Simulation summary

crystal; symmetry; case; theory; remark; work function Φ [eV]; observed
Hf2ZrSe4Te2; C2/m; two-dimensional structure, 1L nanosheet; vdW-DF-cx; -; 4.96; -
AuSn; -; film, in (10-10) orientation,, approx. thickness 8 Å, Ag instead of the outermost Sn; PBEsol; -; 4.55; -
NbAs; I41md; (100) surface, 5.2 Å thick film; PBEsol; -; 4.60; -
Mo; Im-3m; (001) surface, 7.8 Å film; PBEsol; -; 4.07; work function 4.5 eV (single crystal, (001) face, thermionic emission)
VGe2Sb; R3m; (11-20) surface, 5.5 Å thick film; r2SCAN; -; 4.25; -
Ca2Au2Pb; P4/mbm; (100) surface, 7.8 Å film; LDA; -; 3.49; -
SnP; I4mm; (100) surface, 11.5 Å thick film; PBEsol; -; 4.73; -
TaMoN; P4/nmm; (100) surface, 7.7 Å thick film; PBEsol; -; 4.06; -
RuNiGe2; P21/m; (001) surface, 6.3 Å film; PBE; -; 4.62; -
Ni3Fe; I4/mmm; (100) surface, 3.5 Å thick film; PBEsol; -; 4.84; -
HfMoSi; Pnma; (010) surface, 5.2 Å thick film; PBE; -; 4.03; -
TiNbGa2; Pmmm; (110) surface, 9.1 Å thick film; rev-vdW-DF2; -; 4.86; -
NbW2CrP2; P4mm; (110) surface, 4.5 Å film; PBE+rVV10L; doubtful; 4.68; -
LiFeP; P4/nmm; (100) surface, 9.1 Å thick film; PBEsol; doubtful; 4.29; -
ordered Mg0.6Zn0.4O; -; film, in (100) orientation,, thickness ≈ 13 Å, indexed as {211} in the underlying cubic cell; PBE+D3; -; 5.24; -
ordered NbAs0.5P0.5; Pc; (010) surface, 9.6 Å thick film; PBE; -; 3.97; -
Ni; Fm-3m; (001) surface, 10.6 Å film; PBE; -; 4.92; work function 5.22 eV ((001) face)
Ca2Ag7; Cmcm; (001) surface, 7.1 Å thick film; SCAN; -; 4.14; -
NbPdSi; Pnma; (001) surface, 7.5 Å thick film; PBE; -; 4.25; -
LiTiO2; -; (001) film, about 8 Å thick; PBEsol; -; 2.43; -
LaNi2As2; I4/mmm; (101) surface, 3.8 Å film; r2SCAN; -; 4.49; -
FeCo4; C2/m; (001) surface, 15.8 Å film; PBEsol; -; 4.66; -
NiAg; P-6m2; (11-20) surface, 4.0 Å thick film; r2SCAN; -; 4.37; -
MnCoF4; -; film, in (100) orientation,, ~10 Å slab cut parallel to {110} of the tetragonal parent structure, with Br occupying the outermost F sites; r2SCAN; -; 5.35; -